{"compound": "Au₂CaIn", "space_group": "Fm-3m, cubic", "system": "Au-site Ga (GaAu), substituted fraction x = 1/16", "method": "DFT-PBEsol", "remark": "doubtful", "energy of substitution [eV]": 0.57}
{"compound": "NbW2Mo4", "space_group": "Fmmm", "system": "(100) surface, 6.3 Å film", "method": "hybrid DFT (HSE06)", "calculated electronic band gap [eV]": 0.00}
{"compound": "Cd₂S₂TeZn", "space_group": "Imm2, orthorhombic", "system": "(100) face, 4.1 Å thin film", "method": "MACE-MPA-0 (machine-learned potential)", "surface energy γ [J/m^2]": 0.18}
{"compound": "C₃InTa₄", "space_group": "P6₃/mmc, hexagonal", "system": "In-site Pb (PbIn), 16.7% Pb doping", "method": "DFT-PBEsol", "density of states within about 0.4 eV of the Fermi energy [states/eV per atom]": 0.294}